formula, space group, case, theory, mean density of states in a window of roughly ±0.4 eV centred on EF [states/eV per atom], spin polarization near EF [%], net magnetic moment of the simulation cell (spin only) [μB], largest atomic spin magnetic moment [μB]
orthorhombic CoMgAs, #62, "indium substituting for magnesium (In_Mg), 1 in 8", r2SCAN, 0.469, 4.16, 4.928, 0.742